Calculated properties

compound & symmetry & system & theory & remark & ¹⁴N A-tensor eigenvalue of smallest magnitude [MHz] & ¹⁴N A-tensor eigenvalue of intermediate magnitude [MHz] & largest-magnitude principal component of the nitrogen-14 hyperfine interaction [MHz] & core contribution to A$_{iso}$(¹⁴N) [MHz] \\
\hline
h-boron nitride & #194 & N–vacancy complex ($\mathrm{N_{B}}$–$\mathrm{V_{B}}$), at the measured lattice, charge +1, spin 1, about C2v symmetry, nucleus: N with 2 N at 1.36 to 1.39 Å, part of the defect and with the most spin, mean of 2 alike & HSE06 hybrid DFT & - & -0.06 & 0.46 & 54.8 & -18.1 \\
gallium mononitride & - & Cd–Li complex ($\mathrm{Cd_{Ga}}$–$\mathrm{Li_{i}}$), charge +1, spin 1/2, about Cs symmetry, nucleus: N with 4 Ga at 1.94 to 1.95 Å, 2.98 Å from the atom with the most spin, mean of 2 alike & HSE06 hybrid DFT & - & -0.80 & -0.81 & 9.86 & -3.59 \\
β-Si3N4 & P63/m & Ge on Si's site next to P on Si's site, charge 0, spin 1/2, about C1 symmetry, nucleus: N with 2 Si at 1.66 to 1.69 Å and 1 Ge at 1.88 Å, 1.88 Å from the atom with the most spin & HSE06 hybrid DFT & this charge is never the stable one & 70.7 & 71.1 & 90.4 & -5.11 \\
aluminium nitride & - & Ga–vacancy complex ($\mathrm{Ga_{Al}}$–$\mathrm{V_{Al}}$), charge -2, spin 1/2, about Cs symmetry, nucleus: N with 3 Al at 1.79 to 1.80 Å, 3.49 Å from the atom with the most spin & HSE06 hybrid DFT & rough, as it's sensitive to the k-mesh & -0.04 & -0.05 & 3.49 & -1.07 \\